Calculated properties

[harmonic transition-state theory on RPBE//rev-vdW-DF2] CH3C(CH)CC(CH)CH3(a) → CH3C(C)CC(CH)CH3(a) + H(a) on the Ru(10-11) facet: log10(k1/s⁻¹), forward step, T = 200 °C = 7.4, log10(k1/s⁻¹), forward step, T = 300 °C = 8.5, log10(k1/s⁻¹), forward step, T = 400 °C = 9.3, log₁₀(k_−1/s⁻¹), reverse step, per site with θ = 1 for each reacting adsorbate, T = 300 °C = 5.2
[harmonic transition-state theory on rev-vdW-DF2] HCOO(a) → CO2(a) + H(a) on the Mo(110) facet (remark: this method missed its lab check on barriers): log10(k1/s⁻¹), forward step, T = 200 °C = 7.9, log10(k1/s⁻¹), forward step, T = 300 °C = 8.9, log10(k1/s⁻¹), forward step, T = 400 °C = 9.6, log₁₀(k_−1/s⁻¹), reverse step, per site with θ = 1 for each reacting adsorbate, T = 300 °C = 6.6